Simulation summary

MgNiPt$_2$ intermetallic [Cmmm] / r2SCAN meta-GGA / worst-axis ρ$_{0λ}$ 10.3 ×10⁻¹⁶ Ω m² / charge-current spin polarization P$_j$ 21 %
potassium lithium uranium telluride (K$_2$LiUTe$_4$) [P2/m] / r2SCAN+rVV10 / hole effective mass at 8° from the a axis 1.4 mₑ / hole mass 8° off the ab-plane normal 4.3 mₑ / hole effective mass along the b axis 4.6 mₑ
strontium silver aluminum fluoride (SrAgAlF$_6$) [P$\bar{3}$1c] / r2SCAN meta-GGA / E above hull 45 meV atom⁻¹ / E$_{coh}$ 4.87 eV/atom / calculated density 4.24 g/cm3
monoclinic Sr$_2$FeWO$_6$ / r2SCAN+U / electron effective mass for density of states calculations 6.0 mₑ / effective conduction band density of states (300 K) 3.7e+20 per cm³ / energy difference from the first conduction band to the next with the same spin 0.00 eV / hole effective mass m$_h$* 5.9 mₑ / hole DOS effective mass 13 mₑ / 300 K effective density of valence-band states N$_V$ 1.2e+21 per cm³